First-principles data

Task: estimate the r2SCAN+rVV10//rev-vdW-DF2 result for the surface reaction HCOOH(ads) → CHOH(ads) + O(ads) on Cp-covered Rh(111) (1.9 Cp nm⁻²) (1.57 nm² cell) (remark: the same calculation in rev-vdW-DF2 missed its lab check on clean surfaces' barriers; the slab's lower magnetic state isn't used).
Answer: reverse reaction barrier with respect to separately adsorbed products 0.86 eV

Task: estimate the RPBE//rev-vdW-DF2 result for the reaction Si3H8* + F* → SiH3SiH2SiH2* + HF* on Si-terminated PtSi(011) (axes b < a < c) precovered with 5.1 F per nm² (1.58 nm² cell).
Answer: reverse reaction barrier with respect to separately adsorbed products 1.62 eV

Task: estimate the optB88-vdW//rev-vdW-DF2 result for the reaction SiH3Cl* → SiH2Cl* + H* on Co/Si-terminated CoSi(100) precovered with 8.5 Cl per nm² (1.17 nm² cell) (remark: the same calculation in rev-vdW-DF2 missed its lab check on clean surfaces' barriers; the surface itself rearranges; the layer rearranges into a higher form than its reference, and a lower one may exist).
Answer: reverse reaction barrier with respect to separately adsorbed products 0.40 eV

Task: estimate the r2SCAN+rVV10//rev-vdW-DF2 result for Si2H6* → SiH3SiH2* + H* on the Si-terminated CoSi2(111) surface with 3.6 CO/nm² preadsorbed (1.12 nm² cell) (remark: the same calculation in rev-vdW-DF2 missed its lab check on clean surfaces' barriers; an adsorbed state may be short-lived).
Answer: reverse reaction barrier with respect to separately adsorbed products 1.20 eV